Task: estimate the PBEsol result for HfYSbO6 (P-1).
Answer: E_form -2.82 eV/atom

Task: estimate the r2SCAN result for PaBiBa2O6 (R-3).
Answer: E_form -2.97 eV/atom